Calculated properties

initially bare Ir(100), after adsorbing 13.6 Cl per nm² (1.18 nm² cell) was studied in r2SCAN+rVV10 (remark: a rebuilt layer, which a real surface needn't reach; from a provisional projection), where its mean Cl-Ir ICOHP for added chlorine bonded to 2 Ir equals -2.53 eV and its ICOBI-derived mean bond order of Cl–Ir bonds formed by added Cl having 2 Ir in the first coordination shell equals 0.38.